Calculated properties

orthorhombic manganese tantalate in Pbcn, No. 60 was studied in r2SCAN+U, where its average self-force constant of Mn equals 129 N/m, its average self-force constant of Ta equals 564 N/m and its average self-force constant of O equals 240 N/m.